DFT results

| compound | space group | case | theory | remark | result |
|---|---|---|---|---|---|
| an extra C atom in amorphous Ru70Ta30 | - | mean over cells | DFT (r2SCAN) | not checked against measurements; a learned potential made the glass | ZPE contribution to the diffusion activation energy -0.02 eV |
| single Mg adatom on clean ZrN(100) | - | unreacted with the surface | r2SCAN+rVV10 | this method missed its lab check | adsorption energy relative to the isolated gas-phase atom (positive = exothermic) 1.28 eV |
| GeSe$_2$ in the amorphous state | - | reaction Ge-Se + H2S → Ge-SH + H-Se of one molecule with one Ge-Se bond, at one 2.39 Å bond picked as typical, with the attacked Ge bonded to 4 Se, and the leaving Se to 1 Se and 1 Ge at an angle of 102° to the bond | r2SCAN+rVV10 | a learned potential made the glass; the highest of 3 saddles; includes a lasting rearrangement of the glass | transition-state ΔZPE with respect to the free molecule and the bare glass 0.02 eV |
| Fe(110) with an adatom | - | reaction Fe* + 2 HCl(g) + CO(g) → FeCl2(CO)(g) + H2(g) at the added Fe atom (originally bonded to 4 Fe), 1.44 nm² cell | rev-vdW-DF2//r2SCAN+rVV10 | not checked against measurements | overall energy of reaction per atom etched -0.78 eV |
| ZnSe (F-43m) at a substitutional Na doping level of 6.9×10²⁰ cm⁻³ (Zn-site dopant fraction x = 3.12%) | - | periodically doped with neutral impurities, r2SCAN cell parameters from before doping, excluding SOC | TASK on r2SCAN geometries | not checked against measurements | VBM position above E$_F$ in the charged, jellium-compensated undoped cell with the same hole count 0.145 eV |
| an O vacancy with added NH near the interface of amorphous Al2O3 on amorphous InGaZnO4 | - | 1.5 Å into the amorphous InGaZnO4 from interface 1 | DFT (r2SCAN) | one site in one model; a nearby site is lower; a lower state of another sort isn't counted; a lower structure may be missing; the passivant doesn't stay bonded at the defect; includes a wider rearrangement of the stack; an unsure charge correction; not checked against measurements | NH binding energy referenced to the free radical (E$_F$ at the valence band edge E$_V$ of amorphous InGaZnO$_4$, positive if favorable) 6.20 eV; NH binding energy E$_b$ (vs. free radical, positive = bound, E$_F$ at a-InGaZnO$_4$ midgap) 3.29 eV |
| the gas-phase protolysis Ta(NH2)2F3 + NH3 → Ta(NH2)3F2 + HF | - | - | r2SCAN-D4//ωB97X-D3(BJ) | the same calculation in ωB97M-V missed its lab check on transition metals' reaction enthalpies | enthalpy change from reactants to products at 298 K 98.0 kJ mol⁻¹ |
| decomposition of SiH$_3$N(CH$_3$)$_2$* into SiH$_2$N(CH$_3$)$_2$* and H* over Si-terminated C54 TiSi$_2$(111) with C$_6$H$_6$ preadsorbed at 1.7 × 10¹⁴ cm⁻² | - | surface cell area 1.82 nm² | r2SCAN+rVV10//rev-vdW-DF2 | the same calculation in rev-vdW-DF2 missed its lab check on clean surfaces' barriers; the clean surface's cell may differ in width | difference in gas-referenced transition-state energy between the covered and clean surfaces (covered − clean) 0.12 eV |
| one S atom on free-standing monolayer 1H-MoS2 with two S vacancies, one in each face and as close as they can be | - | - | HSE06-D3(BJ) on r2SCAN+rVV10 geometries | barely checked against measurements | energy required to remove the atom from its most stable site to the free-atom state 6.41 eV; energy of the most stable site referenced to the pristine-sheet adatom -4.33 eV |
| Rh | Fm$\bar{3}$m, #225 | ledge along [001] on the (110)-oriented surface, 1 ML high, unreconstructed | LDA on rescaled PBEsol geometries | the same calculation in r2SCAN+rVV10 missed its lab check; not converged with the slab's thickness or the k-mesh | isolated-ledge energy per unit length extrapolated from vicinal surfaces with 4.0–14.7 Å wide terraces 79.2 meV/Å |
| alpha-Al$_2$O$_3$ | - | Mn dopant on an Al site, charge 0, spin 2, about C1 symmetry, nucleus: Mn with 6 O at 1.88 to 2.08 Å, part of the defect and with the most spin | PBEsol on HSE06 geometries | transition-metal guests' couplings missed their lab check; the orbital term is left out, and may be large | ⁵⁵Mn isotropic hyperfine coupling constant -125 MHz; ⁵⁵Mn anisotropic hyperfine coupling b (A∥ = a + 2b) -32.0 MHz |
| bare W(110) surface | - | one impact of a neutral 5 eV F atom, perpendicular impact, aimed 0.87 Å laterally from a surface W atom at the very top and 0.84 Å from a deeper W atom 2.1 Å beneath the top, 0 K slab | r2SCAN molecular dynamics | one trajectory, not a mean | final kinetic energy E$_k$ of the atoms left behind after a 239 fs simulation 1.35 eV; potential energy change at the end of the simulation (239 fs) 1.37 eV; E$_{diss}$ (damping into the surrounding solid, end of the 239 fs run) 0.36 eV |
| monoclinic ZrO$_2$ | P2$_1$/c, #14 | Pt dopant on a Zr site, N↑ − N↓ equivalent to 1 μB at q = -3 and 0 μB at q = -4, higher-lying local minimum at q = -3 | DFT (r2SCAN) | it has rearranged away from the named sites; one charge is never the lowest (negative U); the host also self-traps holes; such energies were too low in their lab check | vertical emission energy for radiative hole capture at charge state -4 1.67 eV; vertical excitation energy from the VBM to the defect level, initial charge state -3 4.14 eV |
| hafnium oxide (HfO$_2$) | Pca2$_1$, #29 | N–Ta defect pair ($\mathrm{N_{O}}$–$\mathrm{Ta_{Hf}}$), charge +1, at a 3-fold site of O, C1 symmetry, atom: the defect's N, with 1 Ta, 2 Hf and 4 O as neighbours | DFT (r2SCAN) | - | largest eigenvalue of the on-site force-constant matrix (all other atoms held fixed) 24.1 eV/Å²; middle eigenvalue of the on-site force-constant matrix with all other atoms held fixed 10.4 eV/Å²; on-site force constant along the softest direction (all other atoms fixed) 6.82 eV/Å² |
| bare (110) face of InP | - | surface In atom (bonded to 3 P, and to O of the adsorbate; 0.5 Å below the adsorbate-free surface's top heavy atom) beside intact adsorbed H2O, adsorption density 0.68 nm⁻² | r2SCAN on r2SCAN+rVV10 geometries | - | ground-state partial charge on In from Bader analysis 1.01 e; atoms-in-molecules (AIM) charge on In with the core vacancy present and its charge counted 1.17 e |
| wurtzite AlN | P63mc | Ru on Al's site, charge -2, 3 unpaired electrons, no free-carrier scattering, 1e20 defects/cm³ | HSE06 (partly with r2SCAN force constants) + T-matrix and Boltzmann transport | the same calculation in r2SCAN missed its lab check on dopants that give free carriers; leaves out scattering by the defect's spin or reorientation | average phonon-defect relaxation rate 1/τ at 2 THz, mass mismatch only 1.2 ns⁻¹; average phonon-defect relaxation rate 1/τ at 3 THz, mass mismatch only 9.2 ns⁻¹; average phonon-defect relaxation rate 1/τ at 4 THz, mass mismatch only 67 ns⁻¹; average phonon-defect relaxation rate 1/τ at 6 THz, mass mismatch only 180 ns⁻¹; average phonon-defect relaxation rate 1/τ at 8 THz, mass mismatch only 60 ns⁻¹; average phonon-defect relaxation rate 1/τ at 12 THz, mass mismatch only 65 ns⁻¹ |